a-In–Ga–Zn–O with cation ratio In:Ga:Zn = 5:1:6, In atom (neighbours O at 2.01, 2.04, 2.12 and 2.31 Å; nearest metal Zn at 3.07 Å; 2.22 Å from the defect) at an O vacancy (charge +2; the missing O was bonded to 2 In and 1 Ga; nearest metals In at 2.2 Å, Ga at 2.5 Å, Zn at 3.2 Å, Zn at 3.3 Å and In at 3.3 Å)
functional: r2SCAN ΔSCF
remark: not checked against measurements; a learned potential made the glass; includes a lasting rearrangement of the glass; without the cell's charged background, about 0.2 eV higher per unit of positive charge
In 3d core-level shift (CLS) from the mean In binding energy in the pristine film: 0.52 eV

lead zirconium titanium oxide (Pb2ZrTiO6) (space group R3m, no. 160), substitutional antimony on the lead site (SbPb), on the 3a site with 9 O neighbours at a mean 2.77 Å
functional: r²SCAN
remark: this charge state isn't settled
QTAIM charge of the Sb atom with the defect in the -1 charge state: 0.89 e

gallium phosphide (GaP), substitutional boron on the gallium site (BGa), neutral, 1e20 defects/cm³
functional: HSE06 (partly with r2SCAN force constants) + T-matrix and Boltzmann transport
remark: the same calculation in r2SCAN missed its lab check
κL reduction at 300 K: 44 %
defect contribution to the thermal resistivity at 300 K: 6.9 m K/kW

C6H6* on N/Ti-terminated TiN(100), 1.07 nm² cell
functional: r2SCAN+rVV10//rev-vdW-DF2
remark: not checked against measurements
ΔE_ads per adsorbate (mean, 0.9 nm^-2, negative = exothermic): -0.78 eV
ΔE_ads per adsorbate (mean, 1.9 nm^-2, negative = exothermic): -0.77 eV
ΔE_ads per adsorbate (mean, 2.8 nm^-2, negative = exothermic): -0.77 eV

Sn at the [1-10]-tilt Σ3 (112) coherent twin boundary in body-centered cubic Mo, substituting for Mo, 8.22 solute atoms per nm²
functional: r²SCAN
remark: the solute changed the boundary's structure
closest Sn-Sn approach: 2.73 angstrom
nearest-neighbour Sn–Mo spacing (minimum): 2.80 angstrom
Bader partial charge on the Sn solute: -0.18 e
normal expansion relative to the clean grain boundary: 0.22 angstrom

Ge•(Si₂Ge) dangling bond near the relaxed Si0.75Ge0.25(001)/SiO2 boundary, 1.4 Å into the Si0.75Ge0.25 from interface 1, total charge 0, reaction: Ge• + H2 → Ge-H + H
functional: HISS + transition-state theory with a kT/h prefactor
remark: one path at one site in one model; the released atom ends up bonded, not free; an end point may not be fully relaxed; the same calculation in HSE06 missed its lab check
log10(k_rev/s⁻¹) with zero-point energy correction at 125 °C: 3.6
log10(k_rev/s⁻¹) with zero-point energy correction at 400 °C: 7.6

surface Sc vacancy on L1_2-Al3Sc(111) with Al/Sc termination, ideal cut
functional: PBEsol
remark: not checked against measurements
effective energy of formation at 300 °C with respect to the bulk stoichiometric crystal: 1.40 eV

diamond cubic Si (space group Fd-3m), interstitial Be, in its lowest form at each charge
functional: HSE06
ΔE^f (q = +1, EF = Ev, hydrostatic, ΔV/V0 = -1.5%): 44 meV
ΔE^f (q = +1, EF = Ev, hydrostatic, ΔV/V0 = +1.5%): -42 meV
strain-induced change in formation energy of the defect in charge state +1 with the Fermi level at the valence band maximum, most favourable orientation, (001) biaxial strain of -2%: 159 meV
strain-induced change in formation energy of the defect in charge state +1 with the Fermi level at the valence band maximum, most favourable orientation, (001) biaxial strain of +2%: 87 meV
change in defect formation energy at -1% strain under uniaxial stress along [110] for charge state +1, most favorable orientation, Fermi level at the VBM: 61 meV
change in defect formation energy at +1% strain under uniaxial stress along [110] for charge state +1, most favorable orientation, Fermi level at the VBM: -10 meV